First-principles data

Within r2SCAN+rVV10, Si₀.₃₉Y₀.₃₆Al₀.₂₅O₁.₂₃₃N₀.₃₀₈ glass (remark: a learned potential made the glass; this method failed its lab check; its conductivities tend to be low) is found to have an Allen-Feldman thermal conductivity at room temperature of 0.869 W/m-K and a thermal diffusivity D at room temperature of 0.398 mm²/s.

The point defect C_{Si} in Si₄₀N₄₀O₂₀ glass was studied in HSE (remark: this method missed its lab check in oxides; a learned potential made the glass; only 2 of 6 sites gave a value), where its 1σ site-to-site variation in the vertical trap level above EV, charge state change -2 to -1 equals 0.24 eV.